Simulation summary

At the r²SCAN level, the (10-11) face of Ba3ZrRu2O9 in P6_3/mmc shows a surface energy of 1.26 J/m2.
According to r²SCAN+rVV10, the (170) surface of ScCuIn2 in Cmcm has a surface energy of 1.17 J/m2.
At the r²SCAN level, the (20-1) face of WSi15C16 in Cm (remark: may be polar) shows a surface energy of 2.64 J/m2.
According to r²SCAN, the (101) face of Ti5Ge4 in Pnma has a surface energy of 1.70 J/m2.
At the r²SCAN level, the (011) surface of Fe6SiB2 in Immm shows a surface energy of 2.39 J/m2.
According to r²SCAN+rVV10, the (210) face of Cs2TeO4 (cesium tellurate) in Pnma has a surface energy of 0.35 J/m2.
According to r²SCAN, the (001) face of ZrCuSiAs in P4/nmm has a surface energy of 1.51 J/m2.
At the r²SCAN level, the (320) face of BeGeN2 in Pna2_1 (remark: may be polar) shows a surface energy of 2.36 J/m2.
According to PBEsol, the (101) face of InGe2Sb in I-42d has a surface energy of 0.59 J/m2.
At the r²SCAN level, the (001) face of TiW3B4 in Amm2 shows a surface energy of 3.11 J/m2.
At the r²SCAN level, the (110) face of Sc16CrAl47 in I4/mmm shows a surface energy of 1.46 J/m2.
According to r²SCAN, the (01-15) surface of V4C3H in R-3m has a surface energy of 2.01 J/m2.